| crystal | space group | system | measured | method | remark | result |
|---|---|---|---|---|---|---|
| YScN2 | Pmm2 | neutral Sc-on-Y antisite (site 3 of 4), 32-atom cell | - | HSE06 | - | calculated widest band gap in the vicinity of the Fermi level 1.052 eV; calculated HOMO-LUMO energy gap ΔEHL 1.052 eV |
| orthorhombic InZr2N | Cmcm, orthorhombic | (001)-oriented surface, 9.2 Å thick layer | - | HSEsol | doubtful: it includes the strain energy of another functional's geometry | γ_surf 1.4 J m⁻² |
| BaAu2GaGe | P4/nmm | (100) surface, 9.2 Å film | - | r²SCAN | - | nearest-neighbor distance averaged over all atoms 2.777 Å; film thickness measured between the outermost atomic centers 7.084 Å; shortest interatomic contact 2.542 Å |
| La2C2N4O | C2/c | Ca substituting for La, 1 in 8 | - | AM05 | doubtful: it includes the strain energy of another functional's geometry | substitution energy E_sub 3.0 eV |
| cubic PdGeTe | P213, cubic | neutral Pd monovacancy (VPd), 24-atom simulation cell, with respect to the elemental phases | - | r²SCAN | - | E_form 2.1 eV |
| monoclinic Ge2STe | P21/m, monoclinic | (010)-oriented surface, 6.0 Å thick layer | - | HISS | - | EA 4.0 eV |
| monoclinic PtTe2 | C2/m, monoclinic | nanosheet, 2L | - | rVV10 | - | energy of cleavage 0.5 J m⁻² |
| orthorhombic GaInAs2 | Amm2, orthorhombic | (110)-oriented surface, 8.7 Å thick layer | bulk Ga0.5In0.5As (alloy, F-43m): band gap = 0.75 eV | HSE06 | - | calculated energy band gap 0.0 eV |
| cubic Al2IrCr | Fm-3m, cubic | (110)-oriented surface, 6.4 Å thick layer | - | GGA-PBEsol | doubtful | spin polarization around the Fermi energy 18.22 % |
| tetragonal AlIn4P3As2 | I-4m2, tetragonal | - | - | r²SCAN | - | hole effective mass (harmonic mean over directions) 0.171 mₑ |
| tetragonal Pd4As | P-421c, tetragonal | - | - | WC | doubtful: it includes the strain energy of another functional's geometry | formation energy from the elements -0.3 eV per atom |
| TiTa2Ru4Al | - | (110) film, about 9 Å thick | - | HISS | - | work function Φ 4.7 eV |
| monoclinic Sc2Cd3MgLi2Te8 | C2, monoclinic | - | - | HSE06 | - | calculated energy band gap 2.6 eV |
| tetragonal Mn2Sc2CSi2 | I4/mmm, tetragonal | Nb substitutional on Sc (NbSc), 1/10 substitution | - | BEEF-vdW | - | density of electronic states g(E) within roughly 0.4 eV on either side of the Fermi level 0.755 states/eV per atom; spin polarization around the Fermi energy -5.10 %; M_tot per cell 8.597 Bohr magnetons; maximum local spin moment 1.364 Bohr magnetons |
| monoclinic CrLa2O6 | C2/c, monoclinic | (001)-oriented surface, 16.0 Å thick layer | - | r²SCAN+rVV10 | - | ionization energy 5.2 eV |
| Li2TlCl3 | Immm | - | - | HSE06 | - | calculated lowest direct band-gap energy E_dir 4.958 eV |
| rhombohedral Hg3CdSrBa | R3m, rhombohedral | - | - | r²SCAN | - | volume 29 Å^3/atom |
| tetragonal ZnCu4La5 | P4/mmm, tetragonal | - | - | vdW-DF | doubtful: it includes the strain energy of another functional's geometry | formation energy from the elements -0.2 eV per atom |
| tetragonal AgAuMn | I4mm, tetragonal | (100)-oriented surface, 8.3 Å thick layer | - | GGA-PBEsol | - | density of electronic states g(E) within roughly 0.2 eV on either side of the Fermi level 0.459 states/eV per atom; spin polarization around the Fermi energy -34.17 %; maximum local spin moment 4.185 Bohr magnetons |
| tetragonal IrNdSi3 | I4mm, tetragonal | (100)-oriented surface, 4.2 Å thick layer | - | GGA-PBEsol | - | density of electronic states g(E) within roughly 0.2 eV on either side of the Fermi level 1.252 states/eV per atom; spin polarization around the Fermi energy 58.98 %; maximum local spin moment 3.281 Bohr magnetons |
| tetragonal Ga2Co3Fe | P4/mmm, tetragonal | (101)-oriented surface, 5.4 Å thick layer | - | r²SCAN | doubtful: the reference from which the result counts may be unsound | γ_surf 2.5 J m⁻² |
| tetragonal Pd3RhCa2Ge4 | P-4m2, tetragonal | Li substitutional on Pd (LiPd) (5-fold site), with 8.33% lithium | - | HSE06 | - | density of electronic states g(E) within roughly 0.4 eV on either side of the Fermi level 0.342 states/eV per atom |
| tetragonal Ni2TbP2 | I4/mmm, tetragonal | (100)-oriented surface, 7.7 Å thick layer | - | SevenNet-0 (machine-learned potential) | - | γ_surf 1.2 J m⁻² |
| CrIr5 | Cmmm | (010) surface, 11.4 Å film | - | HSE12 | - | net magnetic moment μ 0.2 μB/atom |
| Mn2Pt3Ni5 | P4/mmm | - | - | PBEsol+DMFT | - | max. long-lived d moment (PM state) 3.440 Bohr magnetons; max. d-shell μ_inst 3.616 Bohr magnetons |
| orthorhombic CdCu2Ca5 | Fmmm, orthorhombic | - | - | r²SCAN | - | density of electronic states g(E) within roughly 0.4 eV on either side of the Fermi level 0.654 states/eV per atom |
| monoclinic NbNO | C2/m, monoclinic | - | - | WC | doubtful: it includes the strain energy of another functional's geometry | formation energy from the elements -1.8 eV per atom |
| tetragonal InCuAg4 | P4/mmm, tetragonal | neutral Cu monovacancy (VCu), calculated in a cell of 24 atoms | - | GGA-PBEsol | - | density of electronic states g(E) within roughly 0.4 eV on either side of the Fermi level 0.310 states/eV per atom |
| Heusler SnNiRh2 | - | (110)-oriented surface, 4.3 Å thick layer | - | HSE06 | - | calculated energy band gap 0.0 eV |
| orthorhombic ZnMgO2 | Pna21, orthorhombic | (100)-oriented surface, 5.7 Å thick layer | - | GGA-PBEsol | - | EA 3.5 eV |
| rhombohedral ZnAgAu2 | R-3m, rhombohedral | - | - | HISS | - | density of electronic states g(E) within roughly 0.2 eV on either side of the Fermi level 0.241 states/eV per atom; mean Fermi speed 12.48 10⁵ m/s |
| orthorhombic Mo2AsP | Pmc21, orthorhombic | - | - | optB88-vdW | - | volume 16 Å^3/atom |